Computed values

orthorhombic Cu3AgSr4 (space group Pmm2), under uniaxial strain of +0.5% in the [100] direction by DFT-r2SCAN → unit-cell parameter a 4.476 Å, unit-cell edge length b 4.501 Å, c-axis lattice parameter 11.59 Å, ρ 4.614 g/cm^3, mean nearest-neighbour distance 2.895 Å, shortest Cu–X distance (X in the first shell) 2.529 Å